First-principles data

| compound | symmetry | system | experiment | theory | remark | result |
|---|---|---|---|---|---|---|
| ordered Mg0.5Cd0.5SnO3 | No. 146 | N replacing O (4-fold site), 16.7% N doping | - | HSE06@PBE | doubtful | calculated widest gap in the density of states around EF 1.569 eV |
| BiAsSb2S2Te4 | No. 8 | - | - | PBE+D3(BJ) | doubtful: the gap is so narrow that the bands may be inverted | directionally averaged hole effective mass (harmonic mean) 0.250 mₑ |
| GaSBr | Pmmn | - | - | DFT-LDA | - | calculated widest gap in the density of states around EF 1.217 eV; calculated HOMO-LUMO energy gap ΔEHL 1.217 eV |
| Mn2CoNi(110) | No. 123 | thickness t = 4.0 Å | - | GGA-PBEsol | - | maximum spin magnetic moment on a single atom 3.223 μB |
| Ta2WCN2(010) | No. 38 | thickness t = 9.2 Å | - | GGA-PBEsol | - | DOS near EF (about ±0.2 eV) 0.582 states/eV per atom |
| titanium monoselenide(001) | No. 62 | thickness t = 9.4 Å | - | r²SCAN | - | DOS near EF (about ±0.2 eV) 0.756 states/eV per atom |
| alpha-quartz germanium dioxide | No. 154 | neutral O self-interstitial, supercell of 27 atoms | undoped GeO2 (hexagonal, quartz type, P3121): band gap = 6.6 eV | GGA-PBEsol | - | calculated widest gap in the density of states around EF 2.410 eV; calculated HOMO-LUMO energy gap ΔEHL 2.410 eV |
| TiCrN2(110) | No. 123 | thickness t = 6.2 Å | - | GGA-PBEsol | - | surface formation energy 1.39 J/m^2 |
| tetragonal WO3 | P4/ncc | - | WO3 (P21/c): band gap = 2.7 eV (indirect) | r²SCANh | - | calculated widest gap in the density of states around EF 2.004 eV; calculated HOMO-LUMO energy gap ΔEHL 2.004 eV |
| ZrSnS4 | No. 10 | two-dimensional (2D) nanosheet, 2 layers thick | - | rev-vdW-DF2 | - | conduction band minimum below the vacuum level 6.54 eV |
| ordered Mg0.5Zn0.5O | No. 156 | neutral Mg on the Zn site (site 2 of 4), 48-atom supercell, elemental reference states | - | GGA-PBE | - | formation energy -2.48 eV |
| VNiF(11-20) | No. 160 | thickness t = 6.6 Å | - | DFT-LDA | doubtful: it includes the strain energy of another functional's geometry | surface formation energy 1.65 J/m^2 |
| Sr3Ca2O5 | C2/m | (010) surface, 3.5 Å film | - | DFT-LDA | - | conduction band minimum below the vacuum level 1.61 eV |
| PdPt5ZnAl | No. 24 | - | - | GGA-PBEsol | - | DOS near EF (about ±0.4 eV) 0.711 states/eV per atom; mixing energy relative to Pt6ZnAl and Pd6ZnAl in the P4/mmm structure -2.742 meV atom⁻¹ |
| AlHf2VO8 | No. 82 | neutral Hf vacancy (site 1 of 2), supercell of 24 atoms | - | vdW-DF-cx | - | M_tot per cell 4 μB; maximum spin magnetic moment on a single atom 0.668 μB |
| Hf2Sn2S3Se5 | Cm | sheet, 1 layer | - | PBE+D3(BJ) | - | cleavage energy Ecl 0.37 J/m^2 |